cubic ZrGeF6 in Fm-3m, No. 225
functional: r²SCAN
electron effective mass: 2.10 m_e